We ran r2SCAN on BiTcO$_5$ (P2$_1$2$_1$2$_1$, no. 19) and found that its theoretical min. direct gap is 2.22 eV.
We ran r2SCAN on Ga$_3$AlO$_6$ (R$\bar{3}$, no. 148) and found that its STH level depth is 2.06 eV and its E$_{ST}$(h⁺) is 0.72 eV.
When ScZnPO (R$\bar{3}$m, no. 166) is calculated with r2SCAN, the theoretical density is 4.46 g/cm³, the ΔE vs. competing phases is 93 meV/atom and the energy of cohesion is 4.84 eV/atom.
We ran HSE06, as a correction to r2SCAN+rVV10 on Cs$_4$Li$_3$MgSbTe$_3$ (001) (C2/m, no. 12) and found that its IP (HSE06) is 2.14 eV and its hybrid-functional (HSE06) electron affinity at the most stable facet is 0.00 eV.
We ran r2SCAN on CoGa$_2$ (P4/mmm, no. 123) and found that its V/N is 14.6 Å3/atom.
When Sc$_4$ZrN$_4$ (I4/m, no. 87) is calculated with r2SCAN, the bulk elastic modulus is 177 GPa.
We ran HSE06 on Ag2Ta4O11 (R-3c) and found that its net spin moment is 0.00 μ_B/atom.
When $\mathrm{He_{i}}$ in FeIrP$_6$ (C2/m, no. 12) is calculated with r2SCAN (remark: in a cell of 16 atoms), the binding energy for single-He insertion is -0.16 eV and the ΔV on adding one He atom is 0.8 Å3.
When CdAl$_2$SiP$_4$ (Pmn2$_1$, no. 31) is calculated with r2SCAN, the heat of formation is -0.52 eV/atom.
When GaSCl (P3m1, no. 156) is calculated with r2SCAN+D4, the V/N is 23.5 Å3/atom.
When InGa$_2$AlO$_6$ (Pbcn, no. 60) is calculated with r2SCAN, the heat of formation is -2.27 eV/atom.
We ran r2SCAN on K3Y3AgMg4GaSe3S9 (P1) and found that its theoretical density is 3.27 g/cm³, its ΔE vs. competing phases is 26 meV/atom and its energy of cohesion is 4.28 eV/atom.
When Zn$_{12}$Sn$_5$Si$_7$N$_{24}$ (P1, no. 1) is calculated with r2SCAN+rVV10, the bulk elastic modulus is 187 GPa.
When Cm$_2$MoO$_6$ (C2/c, no. 15) is calculated with r2SCAN+U, the shear modulus of elasticity is 50 GPa and the tensile modulus is 130 GPa.
When the (0001) surface of LaAg35 (P-6m2) is calculated with r2SCAN, the surface energy σ is 0.83 J m-2.
When BiTa2S4 (R32) is calculated with r2SCAN+rVV10, the net spin moment is 0.00 μ_B/atom.